DFT results

Compound, Space group, Case, Functional, Result
Sc2Ge2Te5, P-3m1, "Al_Ge defect, 1 in 8", rev-vdW-DF2, lattice constant a 4.155 Å; lattice constant c 17.08 Å; mean distance from the doped site to its 6 nearest neighbours 2.923 Å; change in volume per atom -0.575 %
AlCu, -, "(11-20) film, about 8 Å thick, with In for the outermost Al", DFT (PBEsol), work function 4.13 eV